Calculated properties

Q: What does PBEsol, with HSE06's band energies give for zinc carbodiimide (space group I-42d, tetragonal)?
A: The n-type Seebeck coefficient magnitude predicted by that model for 10¹⁸ carriers/cm³ is 420 μV K⁻¹ and the electron density-of-states effective mass (HSE06) is 0.79 mₑ.

Task: estimate the PBEsol, with HSE06's band energies result for CaHgO2 (space group R-3m).
Answer: n-type Seebeck coefficient magnitude predicted by that model for 10¹⁸ carriers/cm³ 540 μV K⁻¹ and electron density-of-states effective mass (HSE06) 2.38 mₑ

Task: estimate the PBEsol, with HSE06's band energies result for the copper zinc gallium telluride CuZn2GaTe4 (space group I-42m, tetragonal).
Answer: n-type Seebeck coefficient magnitude predicted by that model for 10¹⁸ carriers/cm³ 200 μV K⁻¹ and electron density-of-states effective mass (HSE06) 0.12 mₑ

Q: What does PBEsol, with HSE06's band energies give for AlSiP (space group R3m)?
A: The n-type Seebeck coefficient magnitude predicted by that model for 10¹⁸ carriers/cm³ is 540 μV K⁻¹, the electron density-of-states effective mass (HSE06) is 1.72 mₑ and the n-type weighted mobility μ_n(m_d*/m_0)^(3/2) is 520 cm²/Vs.

Q: What does PBEsol, with HSE06's band energies give for CsRb(SH)2 (space group I4/m) (remark: not converged)?
A: The n-type Seebeck coefficient magnitude predicted by that model for 10¹⁸ carriers/cm³ is 360 μV K⁻¹.